With finite-field PBEsol, we obtain for those unreacted Si-H bonds that were held in place (3 per cell) around the step Si-H* + Hf(MeCp)2Me(OMe) → Si-Hf(MeCp)2(OMe)* + CH4 on 2×1-reconstructed (100) face of silicon with one hydrogen atom chemisorbed on every dimer atom (1.2 nm² cell) (remark: not checked against measurements; each bond is taken as a local mode) a total infrared stretching intensity before the reaction step, polarised perpendicular to the surface of 41 km/mol.